With r²SCAN with semicore states, we obtain for an In atom (bonded to 5 O at 2.07 to 2.37 Å) in amorphous InGaZnO4 of low density (4.75 g/cm³) (defect-free, quenched sample 5) (remark: such values missed their lab check, which had only other elements; a learned potential made the glass) a C_Q (e²qQ/h) of ¹¹⁵In of 281 MHz.